Formula, Case, Method, Remark, Result
Cl interstitial in low-density amorphous InGaZnO4 (4.75 g/cm³), "at a site where it rests at charge -1 as a chloride ion, with Cl bonded to In at 2.47 Å, Zn at 2.80 Å, Fermi level at the conduction band minimum, against ½Cl2", HSE06 (relaxed in HSE06), a learned potential made the glass; not checked against measurements; one site in one model, ΔEf (charge -1) -2.00 eV
Ru(CH3C(CH)C(CH2)CH3)(CO)3 adsorbed on Ru(0001), -, optB88-vdW//rev-vdW-DF2, the same calculation in rev-vdW-DF2 missed its lab check, "formation energy referenced to solid Ru and gas-phase CH4, H2O and H2 7.61 eV"
NH2 adsorbed on Mo(110) already carrying 1.1 C6H6 adsorbates per square nanometre, 1.75 nm² cell, optB88-vdW//rev-vdW-DF2, the same calculation in rev-vdW-DF2 missed its lab check on clean surfaces, formation energy relative to NH3(g) and H2(g) -1.20 eV
ring-C6 adsorbed on Rh(211), ring-C6: a ring of bare carbon atoms, RPBE//rev-vdW-DF2, the same calculation in rev-vdW-DF2 missed its lab check, formation energy relative to CH4(g) and H2(g) 12.27 eV